| formula | space group | method | remark | magnetization M [μ_B/atom] |
|---|---|---|---|---|
| CaHgO2 | R-3m | r2SCAN+rVV10 | - | 0.00 |
| IrMoHf₂ | Fm3̄m | r²SCAN | - | 0.00 |
| GdKO₂ | R3̄m | r²SCAN | - | 0.00 |
| Pd2InAl | P4/mmm | GGA-PBEsol | - | 0.00 |
| Ga₂ZnTeS₃ | P2/m | r2SCAN+rVV10 | - | 0.00 |
| AgRuLa₃ | Pnma | r2SCAN+rVV10 | - | 0.00 |
| Ti6Rh7Al16 | Fm-3m | r²SCAN | the magnetic order is undecided | 0.02 |
| La₂SrSe₄ | I4̄2d | r²SCAN | - | 0.00 |
| Zn₉Ni₃Zr | C2/m | r²SCAN | - | 0.00 |
| As₂TeSe₂ | C2/m | rev-vdW-DF2 | - | 0.00 |
| L12 scandium trialuminide | Pm3̄m | r²SCAN | - | 0.00 |
| In₂Pd₄La | I4/mmm | r²SCAN | - | 0.00 |
| Bi₃Zr₂Hf | Cmcm | r²SCAN | - | 0.00 |
| SnTlY | Cmcm | r2SCAN+rVV10 | - | 0.00 |
| Sn₁₂Pd₄La | Im3̄ | GGA-PBEsol | - | 0.00 |
| Hf₂P₂O₁₂Se | Pc | r2SCAN+rVV10 | - | 0.00 |
| Si₃Te₄ | R3̄m | r2SCAN+D4 | - | 0.00 |
| Ta₂HfC | Cmmm | r²SCAN | - | 0.00 |
| Ba6Y2Fe4O15 | P2/c | r2SCAN+U | - | 0.00 |
| ordered Hg₀.₈Zn₀.₂S | R3m | r²SCAN | - | 0.00 |
| SnMg₂Se₄ | Pnma | HSE | - | 0.00 |
| USn3 | Pm-3m | r²SCAN | - | 0.00 |
| SnSb2Te4 | R-3m | vdW-DF3-opt2 | - | 0.00 |
| Ga₁₂PtTb₄ | Im3̄m | r²SCAN | 4f moments left out | 0.00 |